First-principles data

## Sn2Ga6Cu3Ca3Si (C2)
PET-OMAD-S (machine-learned potential) results
remark: doubtful: the cell and its end members may not have kept one structure
excess enthalpy over a mechanical mixture of Imm2 CaCuGa2Si and Imm2 CaCuGa2Sn: 1.258 meV/atom